r2SCAN meta-GGA run on ordered AlSb0.125As0.875 (space group F-43m), B in an interstitial position, atomically ordered alloy finished: shortest B–Al separation, defect charge +1 = 2.07 Å, shortest B–Al separation, defect charge 0 = 2.10 Å, shortest B–Al separation, defect charge -1 = 2.07 Å